With DFT-HSE06, we obtain for the (112̄0) surface plane of NaSmTe₂ [R3̄m] (thickness t = 4.5 Å) (remark: doubtful) an EA of 4.5 eV.
With TASK, we obtain for substitutional Cd on the Zn site in a sheet of ZnPS₃ (1 in every 6 substituted) an EA of 2.9 eV.
With DFT-HSE06, we obtain for the (110) surface plane of InAlBi₂ [I4̄2d] (thickness t = 7.0 Å) an EA of 4.1 eV.
Calculations on an isolated sheet of Ge₂O₃ [R3̄] (2-layer slab) with DFT-r2SCAN yield an EA of 2.4 eV.
With DFT-HSE06, we obtain for the (001) surface plane of CuPdBiSe₃ [P2₁2₁2₁] (thickness t = 13.3 Å) an EA of 4.2 eV.
Calculations on a sheet of Hf2Sn3S9Se [Cm] (1 layer) with DFT (LDA) yield an EA of 5.6 eV.
Calculations on the (110) surface plane of MgCdTe₂ [Pmc2₁] (thickness t = 15.8 Å) with DFT-HSE06 yield an EA of 3.5 eV.
Calculations on the (100) surface plane of Pb₄SnTe₅ [Immm] (thickness t = 4.5 Å) with DFT-HSE06 yield an EA of 3.4 eV.
With r²SCAN+rVV10, we obtain for the (110) surface plane of MgCu₂SnSe₄ [Pmn2₁] (thickness t = 10.6 Å) an EA of 4.1 eV.
With DFT-r2SCAN, we obtain for the (110) surface plane of SrGeF₆ [Fm3̄m] (thickness t = 11.9 Å) an EA of 2.7 eV.
Calculations on a neutral Ti vacancy in a sheet of ZrTi₂SnSe₈ (24 atoms/cell) with DFT (LDA) yield an EA of 5.8 eV.
With DFT-HSE06, we obtain for the (112̄0) surface plane of Al₂B₃P₄As [R3m] (thickness t = 5.2 Å) (remark: doubtful: the cells may differ in a second way, such as a distortion that only some of them made, so their differences needn't come from the stated change) an EA of 5.0 eV.
Calculations on the (010) surface plane of K₂Li₂ThS₄ [C2/m] (thickness t = 6.2 Å) with DFT-PBEsol yield an EA of 1.6 eV.
Calculations on the (110) surface plane of BaSrCdAs₂ [Cmc2₁] (thickness t = 8.7 Å) with DFT-r2SCAN yield an EA of 1.9 eV.
With HISS, we obtain for the (010) surface plane of BiSb₃Te₆ [P2₁/m] (thickness t = 4.3 Å) an EA of 3.9 eV.
With r²SCAN+SOC, we obtain for the (111) surface plane of Tl₂PtCl₆ [Fm3̄m] (thickness t = 22.4 Å) an EA of 5.2 eV.
With r²SCAN+SOC, we obtain for the (100) surface plane of RbAg₃Se₂ [C2/m] (thickness t = 15.0 Å) an EA of 3.7 eV.
With DFT-r2SCAN, we obtain for the (010) surface plane of Ag₂CdGeSe₃Te [Cm] (thickness t = 8.4 Å) an EA of 4.5 eV.
Calculations on the (112̄0) surface plane of MgCd₃STe₃ [P3m1] (thickness t = 6.7 Å) with DFT-PBEsol yield an EA of 3.6 eV.
With r²SCAN+rVV10, we obtain for the (100) surface plane of Cd₅S₄Te [I4̄m2] (thickness t = 8.5 Å) an EA of 4.1 eV.
Calculations on the (010) surface plane of Mg₃Se₂Te [Cc] (thickness t = 6.5 Å) with HISS yield an EA of 3.0 eV.
With PBEsol+D3, we obtain for the (010) surface of In5P2As2Sb [Cm] (8.6 Å film) an EA of 3.8 eV.
With DFT-r2SCAN, we obtain for the (001) surface plane of Hf₂TiO₆ [P4₂/mnm] (thickness t = 14.0 Å) an EA of 1.9 eV.
Calculations on the (11-20) surface of CuIrS2 [R-3m] (14.3 Å film) with OFR2 yield an EA of 4.9 eV.
Calculations on the (010) surface plane of BaO₃ [Aea2] (thickness t = 7.1 Å) with optB88-vdW yield an EA of 2.4 eV.
With DFT-r2SCAN, we obtain for the (11-20) surface of NiCuF6 [R-3] (9.7 Å film) (remark: doubtful) an EA of 9.0 eV.
With DFT (LDA), we obtain for the (010) surface plane of Y₃Sc₂InN₆ [Cmmm] (thickness t = 14.2 Å) an EA of 3.2 eV.
With rev-vdW-DF2, we obtain for an isolated sheet of TaSe₂H [R3m] (2-layer slab) an EA of 4.0 eV.
With r²SCAN+D3(BJ), we obtain for an isolated sheet of Hf₂Zr₂TiSe₁₀ [Cm] (thickness 1 layer) an EA of 5.3 eV.
With r²SCAN+rVV10, we obtain for the (110) surface plane of Pb₃SeTe₂ [P4/nmm] (thickness t = 9.6 Å) an EA of 3.7 eV.
Calculations on an isolated sheet of MnS₂O₆F₂ [P3̄] (2-layer slab) with LDA+U yield an EA of 2.5 eV.
With DFT-r2SCAN, we obtain for the (010) surface of Hg3SSe2 [Cc] (12.8 Å film) an EA of 5.0 eV.